Simulation summary

| Compound | Space group | Case | Theory | Remark | Result |
|---|---|---|---|---|---|
| elemental tantalum | Im3̄m, #229 | N interstitial neighboring a single vacancy | RPBE | not checked against measurements | ΔEf relative to the most stable N site 2.54 eV |
| reaction CH₃CH₂I* → CH₂CH₂I* + H* on Ir(111) precovered with 1.9 hfac per nm² | - | 1.61 nm² cell, hfac: hexafluoroacetylacetonate | rev-vdW-DF2 | not checked against measurements | surface reaction energy ΔE, each adsorbate in its own cell 0.01 eV |
| regular Ga–O bond near the SiO₂/GaN interface on the polar faces | - | 0.0 Å into the GaN from interface 1, the Ga face, (0001), of GaN against SiO2, total charge 0, reaction: Ga-O + H2O → Ga-OH + H-O | HISS | one path at one site in one model; not checked against measurements | ΔE‡ (forward) 0.17 eV |
| Rh(CH₂CHCH₂)(CO)₂* dissociation into Rh(CO)₂* and CH₂CHCH₂* on H-precovered Rh(211) (11.2 H/nm²) | - | 1.07 nm² surface supercell | harmonic transition-state theory on rev-vdW-DF2 | this method missed its lab check on clean surfaces' barriers; may be too fast, as any rise to the separated fragments isn't counted | log10 of the forward rate constant in s⁻¹ at 200 °C 8.8; log10 of the forward rate constant in s⁻¹ at 300 °C 9.6; log10 of the forward rate constant in s⁻¹ at 400 °C 10.2; base-10 logarithm of the reaction probability per incident gas molecule at 300 °C, if not blocked by the layer 0.0 |